DFT results

[transition-state theory on HSE06-D3(BJ)//r2SCAN+rVV10] amorphous Al₂O₃ surface bearing 7.2 OH groups per nm², H2 adsorbed on a full inhibitor layer of hexamethyldisilazane (bound by SiMe3(NHSiMe3) + H* → SiC3H9* + SiC3H11N; 2.7 per nm²), simulation cell cross-section 1.11 nm² (remark: r2SCAN+rVV10 missed its lab check on layers' densities and losses; one patch of a glass that a learned potential made; the slab has a lower form): log10 of the rate constant of molecular desorption in s⁻¹ (450 °C) = 13.1
[r2SCAN+rVV10] amorphous SiO₂ with 4.1 OH groups per square nanometer, reaction O-H* + O-Si(nPr)(OMe)2* → (O)2Si(nPr)(OMe)* + MeOH (later ligand exchange; following O-H* + Si(nPr)(OMe)3 → O-Si(nPr)(OMe)2* + MeOH; the grafted Si is bonded to one O of the surface), periodic surface cell, 1.45 nm² (remark: one patch of a glass that a learned potential made): zero-point correction to the reaction energy (to the separated products) = -0.04 eV
[transition-state theory on rev-vdW-DF2//r2SCAN+rVV10] clean Si(001)-2×1 with +3.0% in-plane biaxial strain, reaction Si2H6(g) → Si2H5* + H* (dissociative adsorption) at the two atoms of one dimer (bare Si and bare Si), periodic surface cell, 2.51 nm² (remark: r2SCAN+rVV10 missed its lab check on barriers): log10 of the rate constant of crossing the barrier in s⁻¹ (from the adsorbed state, 800 °C) = 11.0, log10 of the rate constant of crossing the barrier in s⁻¹ (from the adsorbed state, 1000 °C) = 11.2
[transition-state theory on HSE06-D3(BJ)//r2SCAN+rVV10 with a ωB97M-V cluster correction] hydrogen-passivated silicon (001) surface with 2×1 periodicity, reaction Sn (second layer) + Si (top layer) → Sn (top layer) + Si (second layer) (direct exchange between the top two layers; the two bonded atoms swap places directly, with no adatom or vacancy to help), periodic surface cell, 2.36 nm² (remark: not checked against measurements): log10 of the rate constant of crossing the barrier in s⁻¹ (400 °C) = -11.1, log10 of the rate constant of crossing the barrier in s⁻¹ (600 °C) = -5.3, log10 of the rate constant of crossing the barrier in s⁻¹ (800 °C) = -1.7, log10 of the rate constant of crossing the barrier in s⁻¹ (1000 °C) = 0.8